formula, case, functional, remark, principal ¹¹B hyperfine value (smallest in size) [MHz], principal ¹¹B hyperfine value (middle in size) [MHz], principal ¹¹B hyperfine value (largest in size) [MHz], core-polarization part of the isotropic ¹¹B hyperfine coupling [MHz]
c-BN, "(C_{N}–Mg_{B}) defect complex, charge +1, spin 1/2, about C1 symmetry, nucleus: B with 4 N at 1.53 to 1.56 Å, 1.53 Å from the atom with the most spin, mean of 2 alike", HSE06 hybrid DFT, probably depends on the cell's size; in a test radical the isotropic part was over 25% off the all-electron value, -12.3, -16.6, -18.5, 0.65